At the r2SCAN level, the point defect Ga_Fe (15-fold site) in η-Fe5Si3 (site fraction 1/20) (remark: doubtful) shows a net spin moment of the cell of 33.19 μB.

At the r2SCAN level, the point defect P_Te in Sc3As2Te in P6_3/mmc (site fraction 1/8) shows a lattice constant a of 3.942 Å, a lattice constant c of 19.44 Å, a mean distance from the doped site to its 6 nearest neighbours of 2.787 Å and a change in volume per atom of -1.084 %.

According to LDA, the (001) surface of rock-salt AgF in Fm-3m (9.8 Å film) (remark: doubtful: the gap is so narrow that the bands may be crossed or inverted) has a theoretical smallest direct gap of 0.609 eV. Measurements on bulk AgF (Fm-3m) find a smallest direct gap of 4.63 eV (single crystal, direct transition at zone centre).

At the PBEsol level, a neutral U vacancy (site 1 of 2) in SrCaU2O8 in P2/m (24-atom cell) shows a largest shift of a host atom of 0.814 Å.

At the MACE-MPA-0 (machine-learned potential) level, a (11-20) slab of LaCu2InO4 in P-3m1 (7.2 Å thick) shows a surface energy of 0.57 J/m2.

According to HSE06+D3(BJ), the point defect In_Te× (site 2 of 3) in In8Te3Se3S2 in Pm (supercell size: 32 atoms, reference: pure elements) (remark: doubtful: it includes the strain energy of another functional's geometry) has a formation energy of 2.78 eV.

According to DD-r²SCANH, Ga substituting for Pb in TiPdPb in F-43m (1 in 8) (remark: doubtful) has a theoretical widest gap near the Fermi level of 0.468 eV, a net spin moment of the cell of 0.250 μB and a largest spin moment on one atom of 0.072 μB.

At the r2SCAN level, a (010) slab of CrIr2Rh in Ama2 (9.3 Å thick) shows a mean distance to the nearest neighbour of 2.600 Å, a distance between the film's outermost nuclei of 7.598 Å and a shortest distance between two atoms of 2.542 Å.

According to PBEsol, Sn substituting for P (next to 4 Al) in GaAl5N3P3 in P3m1 (1 in 12) (remark: doubtful) has a net spin moment of the cell of 0.317 μB and a largest spin moment on one atom of 0.046 μB.

At the HSE06 level, the point defect Va_Na× in K2NaInBr4 in P2/m (supercell size: 32 atoms) shows a theoretical widest gap near the Fermi level of 3.346 eV, a theoretical gap between filled and empty levels of 0.000 eV, a net spin moment of the cell of 1 μB and a largest spin moment on one atom of 0.097 μB.

According to r²SCAN+D3(BJ), Y3Sb2S in P-3m1 has a formation energy of -1.71 eV/atom.

According to PET-OMat-S (machine-learned potential), a neutral Ni vacancy in NiN2S2 in C2/m (35-atom cell, from the pure elements) (remark: doubtful: it includes the strain energy of another functional's geometry) has a formation energy of 2.58 eV.

At the r2SCAN level, Ba8AuN2 in P-1 shows a density of states within about 0.4 eV of the Fermi level of 0.842 states/eV per atom.

At the HSE06 level, the (010) surface of Sc3As2S in Immm (8.0 Å film) shows a theoretical band gap of 0.00 eV.

At the r2SCAN level, a (110) slab of Ba3Mg4La in P4/mmm (5.9 Å thick) shows a mean distance to the nearest neighbour of 3.385 Å, a distance between the film's outermost nuclei of 4.854 Å and a shortest distance between two atoms of 3.192 Å.

At the PBEsol level, a (110) slab of LiNbIrAl in F-43m (4.3 Å thick) shows a work function of 3.95 eV.